DFT (r2SCAN) predicts that potassium bromate [R3m] has an average electron effective mass of 0.78 m_0.
r2SCAN+U predicts that vanadium(III) orthophosphate [Pnma] has an average electron effective mass of 8.50 m_0.
DFT (r2SCAN) gives Be$_2$K$_4$Cs$_2$O$_5$ [C2/m] an average electron effective mass of 0.44 m_0.
DFT (r2SCAN) predicts that SrFeIO6 [P312] has an average electron effective mass of 3.10 m_0.
DFT (r2SCAN) gives Ag2TaV2S6 [P-1] an average electron effective mass of 3.80 m_0.
r2SCAN+rVV10 predicts that LiNa$_2$I$_3$ [Immm] has an average electron effective mass of 0.29 m_0.
r2SCAN+rVV10 predicts that HfY$_2$S$_5$ [Cmcm] has an average electron effective mass of 0.66 m_0.
DFT (r2SCAN) predicts that Pu$_2$LiKS$_4$ [Cmcm] has an average electron effective mass of 2.40 m_0.